Simulation summary

Task: estimate the rev-vdW-DF2 result for an arsenic dopant on a sulfur site (AsS) (site 1 of 4) in SnPtS4 (P-3m1) (substitution level 1/24).
Answer: energy of substitution 1.78 eV

Q: What does GGA-PBEsol give for the (100) surface of In10Sn4Bi (I4/m) (11.2 Å film)?
A: The E_surf is 0.41 J m-2.

Task: estimate the SevenNet-l3i5 (machine-learned potential) result for HfZrC (P3m1).
Answer: C44 32.38 GPa, isotropic Poisson ratio (VRH) 0.306, polycrystalline P-wave velocity 4.572 km/s, polycrystalline shear wave velocity 2.415 km/s and elastic Debye temperature θ_D 310.4 K

Task: estimate the optB88-vdW result for the (110) surface of IrRhZnAl (F-43m) (4.2 Å slab).
Answer: WF 5.05 eV

Task: estimate the GGA-PBEsol result for a neutral oxygen monovacancy (VO) (4-fold site) in In2TiO5 (Cmcm) (32-atom supercell, referenced to the pure elements).
Answer: defect formation energy 3.74 eV

Q: What does MACE-MPA-0+D3(BJ) (machine-learned potential) give for the (110) surface of half-Heusler VRuSb (8.4 Å slab)?
A: The E_surf is 1.89 J m-2.

Q: What does HISS give for an isolated sheet of GeO (Pmn21) (N = 2 layers)?
A: The ionization potential is 6.02 eV.

Task: estimate the HSE result for the (100) surface of Ca2CdAsBi (Cmc21) (8.9 Å slab).
Answer: average nearest-neighbor distance 2.818 Å, film thickness (nucleus to nucleus) 7.203 Å and minimum interatomic distance 2.672 Å

Q: What does GGA-PBEsol give for zinc-site boron in tetragonal Ba2CuZnO4 (No. 123) (1 in 4)?
A: The density of states within about 0.4 eV of the Fermi energy is 0.130 states/eV per atom.

Q: What does GGA-PBEsol give for Y4GaAsS2 (P2/m)?
A: The density of states within about 0.4 eV of the Fermi energy is 0.358 states/eV per atom.

Task: estimate the r²SCAN result for Se substituting for Li in ferroelectric LiTaO3 (R3c) (1 in 8).
Answer: cell parameter a 5.240 Å, average distance from the dopant site to its 6 nearest neighbors 2.524 Å and relative variation of the volume per atom 3.295 %

Q: What does HSEsol give for a (110)-cut slab of LaY4Au5 (roughly 10 Å in thickness, outermost Au sites occupied by Ni)?
A: The WF is 2.93 eV.

Task: estimate the GGA-PBEsol result for ordered Na0.5Li0.5N3 (P2/m).
Answer: direction-averaged hole mass m_h (harmonic mean) 2.054 m_e and formation energy referenced to the C2/m phases of LiN3 and NaN3 14.32 meV atom⁻¹

Q: What does GGA-PBEsol give for an arsenic dopant on a selenium site (AsSe) in Mg6S5Se (C2/m) (substitution level 1/6)?
A: The energy of substitution is 2.86 eV.

Q: What does GGA-PBEsol give for Fr2PtH2 (I4/mmm)?
A: The electron band mass is 0.31 m_e.

Q: What does PBEsol+DMFT give for Fe5Ni6Cu (Cmmm)?
A: The theoretical E_gap is 0.00 eV.

Q: What does HSE12 give for a cobalt dopant on an aluminum site (CoAl) in Nb4AlC3 MAX phase (25% Co-doped)?
A: The density of states within about 0.4 eV of the Fermi energy is 0.217 states/eV per atom, the spin polarization near E_F is -3.41 %, the cell spin magnetic moment is 2.87 μ_B and the maximum site-projected spin moment is 2.702 μ_B.

Task: estimate the r²SCAN result for a neutral niobium monovacancy (VNb) in ordered Ta0.75Nb0.25P (Imm2) (32-site supercell).
Answer: mean radial shift ⟨Δr⟩ of the defect's first neighbours (negative if inward) 0.004 Å and largest atomic shift in the host crystal 0.080 Å

Q: What does HSE give for Sr substituting for Ce in CeNi2Al3 (P6/mmm) (1 in 6)?
A: The density of states within about 0.4 eV of the Fermi energy is 0.560 states/eV per atom.

Task: estimate the GGA-PBEsol result for a manganese dopant on a vanadium site (Mn_V) (site 3 of 3) in VWN2 (P3m1) (substitution level 1/12).
Answer: energy of substitution 2.09 eV

Task: estimate the r²SCAN result for a bromine dopant on a tellurium site (BrTe) in ScSbTe (I4/mmm) (substitution level 1/10) (remark: doubtful).
Answer: energy of substitution -0.80 eV

Task: estimate the HSE result for Au3Ag (Pmm2).
Answer: density of states within about 0.4 eV of the Fermi energy 0.216 states/eV per atom

Q: What does HSE give for a neutral zinc monovacancy (VZn) in RbLiZnSe2 (I-4m2) (25-site supercell)?
A: The theoretical energy gap between occupied and unoccupied states is 0.000 eV, the cell spin magnetic moment is 1.999 μ_B and the maximum site-projected spin moment is 0.195 μ_B.

Q: What does r2SCAN+rVV10 give for a cobalt dopant on a bismuth site (CoBi) in GeBi2Te4 (R-3m) (substitution level 1/8)?
A: The cell parameter a is 4.307 Å, the cell length c is 41.50 Å, the average distance from the dopant site to its 6 nearest neighbors is 2.668 Å and the relative variation of the volume per atom is -2.617 %.